- TiN/o-Hf₀.₅Zr₀.₅O₂/TiN stack in short circuit ((001)-oriented Pca2_1 film, Ti-terminated (111) electrodes), 8 cation planes thick, ordered alloy, rock-salt TiN strained to fit the film, abrupt single-domain model, polarization counted from cubic fluorite, with Zr in place of all the outermost cations at its top interface, polarized away from the top interface: TASK on r2SCAN+rVV10 geometries (remark: the same calculation in HSE06 missed its lab check; the film became distorted at an interface) conduction-band offset from the electrode Fermi level (P away from the interface) 1.18 eV, conduction-band offset from the electrode Fermi level (P toward the interface) 0.51 eV, hole barrier Φh at the interface with negative bound polarization charge 4.13 eV, hole injection barrier at the electrode to which the polarization points 4.80 eV
- gaseous tmeda, name: tetramethylethylenediamine: binary-encounter-Bethe (BEB) theory on G0W0 levels//ωB97X-D3(BJ) (remark: not checked against measurements) Maxwellian-averaged ionization rate coefficient at an electron temperature of 2 eV 7e-16 m³/s, Maxwellian-averaged ionization rate coefficient at an electron temperature of 3 eV 4.9e-15 m³/s, Maxwellian-averaged ionization rate coefficient at an electron temperature of 5 eV 3e-14 m³/s, Maxwellian-averaged ionization rate coefficient at an electron temperature of 10 eV 1.6e-13 m³/s
- aqueous [Ni(HO₂)(H₂O)₅]²⁺/⁺ couple, ligand, in any protonation state: peroxide: ωB97M-V/SMD//B3LYP-D4 with 12 explicit outer waters (remark: the method's mean absolute error on like measurements is 0.19 V; a ligand is largely a radical, so the oxidation state is only formal) standard redox potential (vs. SHE) 1.15 V
- TaSi₂ (P6₂22), free-standing 2.4 nm thick (0001) film, 11-layer slab: DFT (r2SCAN) (remark: not checked against measurements) E − E_bulk per atom at 0 K 0.187 eV atom⁻¹, surface excess energy based on nominal area at 0 K 2.49 J/m2
- GaN with Si₃N₄ films on its polar faces, N atom (bonded to 3 Si at 1.70 to 1.85 Å; 1.9 Å from the defect's centre; 3.6 Å into the amorphous Si3N4 from the interface at the N face (000-1) of GaN) at a Si dangling bond (backed by three N) (charge -1; 5.2 Å into the amorphous Si3N4 from the interface at the N face (000-1) of GaN) in a stack: HSE06 ΔSCF (remark: atoms' shifts narrowly missed their lab check; one small model of the interface) N 1s core-level shift relative to the same atom in the defect-free structure -1.37 eV
- Al vacancy near the pseudomorphic Al₀.₅Ga₀.₅N/GaN(0001) interface, 6.0 Å into Al₀.₅Ga₀.₅N from interface 2, the N-polarity (000-1) surface of GaN adjoining Al₀.₅Ga₀.₅N, 4 N first neighbours: hybrid DFT (HSE06) (remark: one site in one model; the defect moves or rebonds away from this site; not converged with the cell's size; this method missed its lab check) effective correlation energy U (negative for negative-U behavior), charge state +3 1.04 eV
- Ta₄N₅ (I4/m), Mg hopping between interstitial positions: PBEsol on r2SCAN geometries (remark: not checked against measurements; a lower path may be missing) migration barrier Em (∥ [001]) 4.94 eV, Em (3D), upper bound 5.57 eV, transition-state solution energy of Mg, highest saddle, vs. elemental bulk Mg 4.49 eV
- 4H-SiC (P6₃mc), Mg at the Si position adjacent to vanadium at the Si position, 4H polytype, charge 0, spin 1/2, on the hexagonal site of Si and the quasi-cubic site of Si, about C1 symmetry, nucleus: Si with 4 C at 1.85 to 1.89 Å, 1.85 Å from the atom with the most spin, the lower in isotropic coupling's size of 2 such: PBEsol on HSE06 geometries (remark: the isotropic part lacks core polarization) Si-29 contact hyperfine constant 14.6 MHz, b(²⁹Si) (A∥ = a + 2b) 0.15 MHz
- (Be, Ge)-codoped AlN in the rocksalt structure (12.5% and 12.5% of cation sites, respectively), stress-free, Al₃₆Be₆Ge₆N₄₈ SQS supercell, one configuration: HSE06 on r2SCAN+rVV10 geometries (remark: the same calculation in r2SCAN+rVV10 missed its lab check) energy relative to the wurtzite phase 428.2 meV per formula unit
- amorphous In-Zn oxide (In:Zn = 1:3), O atom (bonded to 2 In and 2 Zn; to 1 In and 2 Zn without the defect; 3.99 Å from the defect) at an O vacancy (charge +2; the missing O was bonded to 1 In and 3 Zn; nearest metals Zn at 2.1 Å, Zn at 2.1 Å, In at 2.5 Å, Zn at 2.8 Å and In at 3.3 Å): HSE06 on r2SCAN geometries (remark: such values missed their lab check; a learned potential made the glass; the sign means little, as η is near 1) ¹⁷O quadrupolar coupling constant C_Q 2.26 MHz
- zinc-blende InP (F-43m), P on In's site, charge 0, C3v symmetry: RPBE at r2SCAN's lattice average distance between the defect P atom and 3 neighboring P atoms (64-site supercell, single k-point) 2.265 Å
- gas-phase protonolysis CpNi(NO) + HCl → NiCl(NO) + CpH: transition-state theory with Eckart tunneling on PBE0-D3(BJ)//ωB97X-D3(BJ) (remark: the same calculation in ωB97M-V missed its lab check on rates; spin-contaminated; part of the path wasn't followed, so the barrier may be higher; a lower saddle may exist) log10 of the high-pressure-limit rate constant (cm³ molecule⁻¹ s⁻¹) at 100 °C -20.8, log10 of the high-pressure-limit rate constant (cm³ molecule⁻¹ s⁻¹) at 200 °C -18.9, log10 of the high-pressure-limit rate constant (cm³ molecule⁻¹ s⁻¹) at 300 °C -17.6, log10 of the high-pressure-limit rate constant (cm³ molecule⁻¹ s⁻¹) at 400 °C -16.6
- m-HfO₂, In_Hf-Hᵢ pair, M_tot = 1 μ_B at q = -1, M_tot = 0 μ_B at q = -2, metastable state at q = -2: hybrid DFT (HSE06) (remark: one charge is never the lowest (negative U); a lower electronic state was found; the pair isn't bound at some charges; one charge would lose its carrier to a band; such values missed their lab check) Franck–Condon shift dFC in charge state -1, from the geometry of charge state -2 0.79 eV, S (q = -1, from the q = -2 geometry) 22, effective vibrational energy ħΩ of the charge -1 state along the -1/-2 configuration coordinate 28 meV, Franck–Condon shift dFC in charge state -2, from the geometry of charge state -1 0.57 eV, S (q = -2, from the q = -1 geometry) 14, effective vibrational energy ħΩ of the charge -2 state along the -1/-2 configuration coordinate 27 meV
- amorphous Al₂O₃ with fluorine, reconstructed, one impact of a neutral 25 eV H atom, θ = 0° from the surface normal, impact parameter b = 1.32 Å (F, height 0.7 Å) and 1.45 Å (Al, depth 0.5 Å), T_slab = 0 K, depth = 0 at the topmost host atom, negative above: r2SCAN molecular dynamics (remark: one trajectory, not a mean; a learned potential made the glass) instantaneous slab kinetic energy (t = 5.7 fs) 0.03 eV, instantaneous slab kinetic energy (t = 6.5 fs) 0.40 eV, instantaneous slab kinetic energy (t = 10.3 fs) 2.56 eV, instantaneous slab kinetic energy (t = 13.4 fs) 1.99 eV, instantaneous slab kinetic energy (t = 16.4 fs) 1.37 eV, instantaneous slab kinetic energy (t = 20.3 fs) 1.20 eV
- GaAlSb2 (P-4m2), Ru on Ga's site, an ordered alloy: DD-RSH-CAM free-to-bound emission linewidth at 300 K (hole capture in charge state -1) 0.22 eV
- wurtzite GaN (P6₃mc), B_Ga-Mn_Ga pair, charge -1, spin 5/2, about C1 symmetry, nucleus: N with 3 Ga at 1.91 Å and 1 Mn at 2.08 Å, 2.08 Å from the atom with the most spin: r2SCAN on HSE06 geometries ¹⁴N quadrupole coupling constant e²qQ/h -1.52 MHz, Voronoi spin population of the atom 0.078 electrons
- amorphous Si₂N₂O surface with 1.7 NH₂/nm², 3.4 OH/nm² and 3.4 NH/nm², etch step (*N)(*O)2Si(NH2) + HCl(g) → (*N)(*O)SiCl(NH2) + *OH (HCl breaking the Si-O back bond), Si site, starting coordination 2 O (1.63, 1.64 Å) + 2 N (1.71, 1.72 Å), rupture of the 1.63 Å bond, lateral cell area 1.18 nm²: r2SCAN+rVV10 (remark: not checked against measurements; a proton is already shared or passed in the adsorbed state; one patch of a glass that a learned potential made; one site of one small amorphous model; the surface is metastable, as it has a lower form) adsorption energy E_ads before reaction (negative = exothermic) -0.85 eV
- hexagonal La₂O₃ (P-3m1), Al_La-Hᵢ pair, charge 0, spin 1/2, about C1 symmetry, nucleus: La with 7 O at 2.33 to 2.76 Å, 6.75 Å from the atom with the most spin: r2SCAN on HSE06 geometries (remark: this charge is never the stable one; the cell is far too small for this state) Voronoi spin population of the atom 0.006 electrons
- hydroxyl-terminated β-Ga₂O₃(010), 5.8 terminal OH and 5.8 bridging OH per nm², reaction O-H* + O-Ga(OH)2* → (O)2Ga(OH)* + H2O (condensation; following O-H* + GaMe3 → O-GaMe2* + CH4 and then O-GaMe2* + H2O → O-GaMe(OH)* + CH4 and then O-GaMe(OH)* + H2O → O-Ga(OH)2* + CH4; the grafted Ga is bonded to one O and one OH of the surface), surface cell area 1.37 nm²: RPBE//r2SCAN+rVV10 (remark: not checked against measurements; may be largely strain) net reaction energy to the desorbed, separated products 1.10 eV, energy change of reaction up to the adsorbed products 0.42 eV, E_des of the gaseous product 0.67 eV
- amorphous In-Ga-Zn oxide (In:Ga:Zn = 2:3:1), O atom (bonded to 1 In and 2 Ga; 3.97 Å from the defect) at interstitial H (charge +1; as a hydroxyl; nearest metals Ga at 2.5 Å, Zn at 2.6 Å, Zn at 2.8 Å, In at 2.9 Å and In at 2.9 Å): DFT (r2SCAN) (remark: not checked against measurements; a learned potential made the glass; without the cell's charged background, about 0.2 eV higher per unit of positive charge; with the core hole its sign may differ) initial-state O 1s core-level shift (CLS) from the mean O binding energy in the defect-free film -0.17 eV, initial-state chemical shift of the O 1s XPS binding energy from the same atom's defect-free value 0.10 eV
- C (Fd-3m), Pd on C's site, charge +1, spin 1/2, about C3v symmetry, nucleus: C with 3 C at 1.49 Å and 1 Pd at 1.86 Å, with the most spin: hybrid DFT (HSE06) smallest-magnitude principal value of the ¹³C hyperfine tensor 12.6 MHz, principal ¹³C hyperfine coupling constant of intermediate magnitude 12.6 MHz, ¹³C hyperfine principal value Azz (largest in magnitude) 178 MHz, core contribution to A_iso(¹³C) -67.4 MHz
- a-In-Zn-O (cation ratio In:Zn = 2:1), O atom (bonded to 3 In and 1 Zn; to 1 In and 2 Zn without the defect; 2.65 Å from the defect) at interstitial H (charge -1; as H on metal; nearest metals Zn at 1.7 Å, In at 1.9 Å, Zn at 2.8 Å, Zn at 3.0 Å and Zn at 3.4 Å): DFT (r2SCAN) (remark: such values missed their lab check; a learned potential made the glass; usually not the lowest form at this charge; includes a lasting rearrangement of the glass) ¹⁷O quadrupolar coupling constant C_Q -2.12 MHz, EFG tensor asymmetry 0.72
- the gas-phase abstraction Si(CH3)4 + CF3 → Si(CH2)(CH3)3 + CHF3: transition-state theory with Eckart tunneling on PW6B95-D3(BJ)//ωB97X-D3(BJ) log10 of the high-pressure-limit rate constant (cm³ molecule⁻¹ s⁻¹) at 100 °C -16.7, log10 of the high-pressure-limit rate constant (cm³ molecule⁻¹ s⁻¹) at 200 °C -16.1, log10 of the high-pressure-limit rate constant (cm³ molecule⁻¹ s⁻¹) at 300 °C -15.7, log10 of the high-pressure-limit rate constant (cm³ molecule⁻¹ s⁻¹) at 400 °C -15.3
- O diffusion along the coincidence interface of Ru(0001) with Ta-terminated WC-type TaN(0001), 16:13 coincidence cell, rotation angle 13.9°, TaN strained by 2.2% and 2.2%: DFT (r2SCAN) (remark: this method missed its lab check; an idealized interface) relative energy of substitutional O, referenced to the most stable O state there 1.78 eV, energy penalty for interstitial occupancy by O relative to its most stable state there 0.00 eV
- hydrolysis of the Si–Br bond in Si(SiH₃)₃–Br (a cluster model of halogen-etched silicon) in aqueous solution, in neat water with 6 additional explicit waters, associative route: ωB97M-V/SMD//B3LYP-D4 (remark: this method missed its lab check; no saddle was found, so a constrained structure stands in for it) ΔE_elec of TS1 (Si-O formation) vs. separated reactants -25.1 kJ mol⁻¹
- interstitial H in the subsurface of Al-terminated Al₃Ti(110), H coverage 10.0 atoms/nm² (7 per cell), most weakly bound atom at its most stable site 2.15–5 Å below the surface, the rest staying adsorbed: BEEF-vdW on rescaled rev-vdW-DF2 geometries (remark: the same calculation in rev-vdW-DF2 missed its lab check on pure metals) E − E(H on surface) 0.41 eV
- amorphous CaMgSi2O6, reaction Ca-O + HF → Ca-F + H-O of one molecule with one Ca-O bond, at one 2.29 Å bond picked for a low transition state, with the attacked Ca bonded to 7 O, and the leaving O to 1 Si, 1 Mg and 1 Ca at angles of 93° and 143° to the bond: PBE0-D3(BJ) on r2SCAN+rVV10 geometries (remark: a learned potential made the glass; the molecule falls apart with no barrier) computed zone-centre energy gap of the cell at the product geometry 6.61 eV
- uncovered AlN(10-10) substrate, recoil ejection of Al from the surface, momentum imparted along the outward normal to Al lying 0.76 Å below the uppermost atom and held to the surface by 4 Al-N bonds, 0.93 nm² surface cell at 0 K: r2SCAN molecular dynamics (remark: not checked against measurements; from the kinematics of one elastic head-on hit from behind, so not a sputtering threshold) lowest helium ion kinetic energy that can impart the threshold recoil 38.0 eV, lowest neon ion kinetic energy that can impart the threshold recoil 17.5 eV, lowest argon ion kinetic energy that can impart the threshold recoil 17.8 eV, lowest krypton ion kinetic energy that can impart the threshold recoil 23.2 eV, lowest xenon ion kinetic energy that can impart the threshold recoil 30.2 eV, electron beam energy at the knock-on threshold 179 keV
- H-terminated Ge(111) (one H per top Ge atom) with 2.4 H per nm² replaced by F, surface unit cell of 1.25 nm²: rev-vdW-DF2//r2SCAN+rVV10 (remark: r2SCAN+rVV10 missed its lab check on level shifts) vacuum-level shift ΔE_vac from the unmodified surface, with the slab-interior potential as reference 0.88 eV
- the reaction SiH4* + F* → SiH3* + HF* on Mo(321) precovered with 10.8 F per nm², 1.11 nm² cell: rev-vdW-DF2 (remark: this method missed its lab check on clean surfaces' barriers; the layer rearranges into a higher form than its reference, and a lower one may exist) Ea of the reverse step, with the products adsorbed apart as the reference 1.04 eV
- I adatom on Ru(0001) with 3.1 Me-amd per nm² preadsorbed, 1.59 nm² cell, Me-amd: N,N'-dimethylacetamidinate: r2SCAN+rVV10//rev-vdW-DF2 (remark: the same calculation in rev-vdW-DF2 missed its lab check on clean surfaces) adsorption energy (negative values indicate binding) -3.42 eV
- bare NiSi (010) substrate (Pnma axes, b < a, c), C atom (bonded to H and 2 C, and to Si of the surface) of intact adsorbed Ru(EtCp)2, adsorbed at an areal density of 0.44/nm²: r2SCAN ΔSCF on r2SCAN+rVV10 geometries (remark: not checked against measurements; the thin slab distorts; the surface is metastable, as it has a lower form; partly dissociated, with a bond stretched by over 18%) EB(C 1s) + Φ(adsorbate-free surface) − EB(C 1s of C bonded to H, 2 C and Ru in gaseous Ru(EtCp)2, heavy neighbors at 1.43, 1.43 and 2.18 Å) -0.86 eV, initial-state part of the C 1s shift (relative to C bonded to H, 2 C and Ru in gaseous Ru(EtCp)2, 1.43, 1.43 and 2.18 Å from its heavy neighbours, after adding the adsorbate-free surface's work function) 1.11 eV, final-state (screening) part of the C 1s shift (relative to C bonded to H, 2 C and Ru in gaseous Ru(EtCp)2, 1.43, 1.43 and 2.18 Å from its heavy neighbours, after adding the adsorbate-free surface's work function) -1.97 eV